SnGe3 (P3m1) (+4.5% shear strain between [1-100] and [0001]) was studied in GGA-PBE, where its N(E) within ~0.2 eV of E_F equals 0.089 states/eV per atom, its E(ε) − E(0) equals 4.790 meV per atom and its shear stress equals 1.265 GPa.